rutile TiO2 codoped with 1 Dy_Ti and 1 Ta_Ti per 8 f.u., lowest in energy of the arrangements tried, relaxed to σ_ij = 0, Cm space group by r2SCAN+rVV10 (remark: not checked against measurements) => CN_eff(Dy) 6, largest deviation of Dy from its ideal lattice site 0.01 angstrom, mean bond distance around Ta 1.980 angstrom, min. Ta bond length 1.941 angstrom, CN_eff(Ta) 5.9, largest deviation of Ta from its ideal lattice site 0.09 angstrom
vacancy-compensated Dy-doped HfO2 (monoclinic, P21/c) with 12.5% Dy on cation sites and 3.12% vacancies on O sites, stress-free, Hf28Dy4O62 SQS supercell, one configuration by r2SCAN+rVV10 => CN_eff(Dy) 6.6, mean bond length around Dy 2.284 angstrom, CN_eff(Hf) 6.5, mean bond length around Hf 2.120 angstrom, CN_eff(O) 3.4, mean bond length around O 2.134 angstrom